Q: What does transition-state theory on rev-vdW-DF2//r2SCAN+rVV10 give for H2 adsorbed on a full inhibitor layer of butylphosphonic acid (bound by BuPO3H2 + OH* → PC4H10O3* + H2O; 0.7 per nm²) on methylated a-SiO₂ (SiOCH model) with 2.8 Si-CH₃ and 1.4 OH per nm² (1.45 nm² supercell, gas pressure 10 Pa) (remark: r2SCAN+rVV10 missed its lab check on layers' densities and losses; one patch of a glass that a learned potential made; the slab may have a lower form)?
A: The log10 θeq of the intact molecule at 250 °C, neglecting reactions is -8.1.

Q: What does transition-state theory on optB88-vdW//r2SCAN+rVV10 give for RuO4 adsorbed on a full inhibitor layer of iodoethane (bound by EtI → C2H5* + I*; 2.7 per nm²) on clean (111) surface of copper (1.48 nm² supercell, gas pressure 10 Pa) (remark: not checked against measurements; with estimated vibrations)?
A: The log10 θeq of the intact molecule at 250 °C, neglecting reactions is 0.0.

Task: estimate the transition-state theory on r2SCAN+rVV10 result for dicarbonyl(methylcyclopentadienyl)(nitrosyl)molybdenum adsorbed on a full inhibitor layer of acetic acid (bound by AcOH + NH2* → C2H3O2* + NH3; 4.3 per nm²) on amorphous Si3N4 with 4.3 NH2 and 4.3 NH per nm² (1.16 nm² cell, gas at 10 Pa) (remark: not checked against measurements; one patch of a glass that a learned potential made; the slab has a lower form; with estimated vibrations).
Answer: log10 θeq of the intact molecule at 250 °C, neglecting reactions -6.3

Task: estimate the transition-state theory on rev-vdW-DF2//r2SCAN+rVV10 result for Mo(CO)6 adsorbed on a full inhibitor layer of acetylacetone (enol) (bound by Hacac → C5H7O2* + ½ H2; 2.7 per nm²) on clean (110) surface of tungsten (1.48 nm² supercell, gas pressure 10 Pa) (remark: not checked against measurements; with estimated vibrations).
Answer: log10 θeq of the intact molecule at 250 °C, neglecting reactions -10.3

Q: What does transition-state theory on rev-vdW-DF2//r2SCAN+rVV10 give for bis(ethylcyclopentadienyl)ruthenium adsorbed on a full inhibitor layer of chlorotrimethylsilane (bound by SiMe3Cl → SiC3H8Cl* + ½ H2; 1.9 per nm²), less one molecule per cell, on clean (0001) surface of ruthenium (1.57 nm² supercell, gas pressure 10 Pa) (remark: not checked against measurements; the inhibitors move aside, over an unknown barrier; the reference layer relaxed to a lower form; with estimated vibrations)?
A: The log10 θeq of the intact molecule at 250 °C, neglecting reactions is 0.0.

Q: What does transition-state theory on optB88-vdW//r2SCAN+rVV10 give for bis(tert-butylimido)bis(dimethylamido)molybdenum adsorbed on a full inhibitor layer of acetylacetone (enol) (bound by Hacac → C5H7O2* + ½ H2; 3.4 per nm²) on clean TiN(100) (1.78 nm² supercell, gas pressure 10 Pa) (remark: not checked against measurements; its electronic state is in doubt; with estimated vibrations)?
A: The log10 θeq of the intact molecule at 250 °C, neglecting reactions is -6.6.

Q: What does transition-state theory on r2SCAN+rVV10 give for dicarbonyl(methylcyclopentadienyl)(nitrosyl)molybdenum adsorbed on a full inhibitor layer of bis(dimethylamino)dimethylsilane (bound by SiMe2(NMe2)2 + H* → SiC4H12N* + C2H7N; 1.8 per nm²), less one molecule per cell, on a-Al₂O₃ (7.2 OH/nm²) (1.11 nm² supercell, gas pressure 10 Pa) (remark: not checked against measurements; one patch of a glass that a learned potential made; the slab has a lower form; with estimated vibrations)?
A: The log10 θeq of the intact molecule at 250 °C, neglecting reactions is -5.2.

Q: What does transition-state theory on rev-vdW-DF2//r2SCAN+rVV10 give for MoO2Br2 adsorbed on a full inhibitor layer of (dimethylamino)trimethylsilane (bound by SiMe3(NMe2) → SiC5H14N* + ½ H2; 2.0 per nm²) on clean (110) surface of molybdenum (1.54 nm² supercell, gas pressure 10 Pa) (remark: not checked against measurements; the inhibitors move aside, over an unknown barrier; with estimated vibrations)?
A: The log10 θeq of the intact molecule at 400 °C, neglecting reactions is 0.0.

Task: estimate the transition-state theory on HSE06-D3(BJ)//r2SCAN+rVV10 result for dimethylbis(methylcyclopentadienyl)hafnium adsorbed on a full inhibitor layer of bis(dimethylamino)dimethylsilane (bound by SiMe2(NMe2)2 + H* → SiC4H12N* + C2H7N; 1.7 per nm²), less one molecule per cell, on a-HfO₂ (6.7 OH/nm²) (1.19 nm² supercell, gas pressure 10 Pa) (remark: not checked against measurements; one patch of a glass that a learned potential made; with estimated vibrations).
Answer: log10 θeq of the intact molecule at 250 °C, neglecting reactions -0.2

Task: estimate the transition-state theory on optB88-vdW//r2SCAN+rVV10 result for bis(ethylcyclopentadienyl)ruthenium adsorbed on amorphous WO₃, OH coverage 4.1 nm⁻² (native WOx model) (1.46 nm² supercell, gas pressure 10 Pa) (remark: not checked against measurements; one patch of a glass that a learned potential made).
Answer: log10 θeq of the intact molecule at 250 °C, neglecting reactions -2.0